DFT results

Crystal	Symmetry	Method	Conduction-band effective mass [m_0]
Zr2ON2	Cm	r2SCAN	1.50